Q: What does r2SCAN give for Ca1 Ge4 Na1 Rh4 [P4/mmm]?
A: The mean atomic volume is 18 Å³ per atom.

Task: estimate the r2SCAN+rVV10 result for the (221) surface of CsCl-type TlI [Pm-3m].
Answer: surface formation energy 0.3 J/m^2

Task: estimate the r2SCAN+rVV10 result for the (3 1 0) face of Ag2 In2 S5 Zn1 [C222$_{1}$] (remark: perhaps lowered by a distortion).
Answer: surface formation energy 0.6 J/m^2

Task: estimate the HSE06 result for Cr1 F4 Na2 [P2$_{1}$/c].
Answer: theoretical direct band gap 3.81 eV, crystal density 3.17 g/cc and energy above the lowest-energy combination of other phases 27 meV per atom

Task: estimate the r2SCAN result for the (1 1 2) face of La1 Ni2 Si2 [I4/mmm].
Answer: molecular H$_{2}$O adsorption energy (DFT, r2SCAN) -0.88 eV

Q: What does r2SCAN+rVV10 give for Ir1 Nb9 Se20 [P$\bar{1}$]?
A: The mean atomic volume is 22 Å³ per atom.

Q: What does r2SCAN+rVV10 give for the (2 1 0) face of ordered CuAlTe$_{1.5}$Se$_{0.5}$ [C2]?
A: The surface formation energy is 0.6 J/m^2.

Q: What does r2SCAN+rVV10 give for the (12-1) surface of Ag3SeF2 [P21/c] (remark: perhaps lowered by a distortion)?
A: The surface formation energy is 0.5 J/m^2.

Q: What does r2SCAN+U give for the (1 0 0) face of Ba2 O8 V2 Zn1 [P2$_{1}$/c]?
A: The surface formation energy is 0.6 J/m^2.

Task: estimate the r2SCANh result for ordered Ga$_{0.0625}$Al$_{1.9375}$CSe$_{0.5}$S$_{0.5}$ [P1].
Answer: theoretical band gap in the presence of spin-orbit coupling 2.37 eV, crystal density 3.27 g/cc and energy above the lowest-energy combination of other phases 13 meV per atom

Q: What does the study of adsorption in HSE06 (starting from r2SCAN+rVV10's structures) give for the (100) surface of In3PS3 [Pmn21]?
A: The HSE06 adsorption energy of CO is -0.30 eV.

Task: estimate the r2SCAN result for ZrIn3 [I4/mmm].
Answer: mean atomic volume 22 Å³ per atom

Task: estimate the r2SCANh result for Mg15BeW8O40 [Cm].
Answer: net magnetization 0.0 μB/atom

Q: What does DD-RSH-CAM with spin-orbit coupling give for As4 Se8 Si1 [P$\bar{4}$]?
A: The theoretical E$_{g}$^dir − E$_{g}$ (DD-RSH-CAM) is 0.19 eV.

Q: What does r2SCAN give for the (021) surface of LaGe [Cmcm] (remark: on (021), N next to La, H to Ge and La)?
A: The dissociation barrier of adsorbed NH$_{3}$ (r2SCAN) is 0.72 eV, the r2SCAN energy of NH$_{3}$ fragments coadsorbed on neighboring sites is -0.89 eV and the E$_{TS}$(NH$_{3}$ dissociation, r²SCAN) is -0.064 eV.

Task: estimate the r2SCAN+rVV10, against HSE06's band edges result for Co replacing In ($\mathrm{Co_{In}}$) in Ba4 In2 Se5 Te2 [P4/mbm].
Answer: donor CTL below the CB minimum 2.42 eV, acceptor transition level relative to the valence band maximum 0.70 eV and ionisation energy of the defect's deepest level with respect to the closer band edge 0.70 eV